PBE0-D3(BJ) predicts that the gas-phase reaction NbF4(NEt2) → NbF4 + NEt2 has a d(Nb-N) to the leaving ligand in the reactant of 1.903 angstrom, a summed Wiberg-Mayer bond order to the departing ligand of 1.19, a relaxed force constant of the bond that breaks of 415 N/m, a QTAIM charge of the leaving ligand in the reactant of -0.29 e and a bond snapping energy (electronic, unrelaxed fragments) of 408 kJ mol⁻¹.
PBE0-D3(BJ) gives the gas-phase reaction Nb(NtBu)(NMe2)3 → Nb(NtBu)(NMe2)2 + NMe2 a d(Nb-N) to the leaving ligand in the reactant of 2.001 angstrom, a summed Wiberg-Mayer bond order to the departing ligand of 0.90, a relaxed force constant of the bond that breaks of 301 N/m, a QTAIM charge of the leaving ligand in the reactant of -0.53 e and a bond snapping energy (electronic, unrelaxed fragments) of 373 kJ mol⁻¹.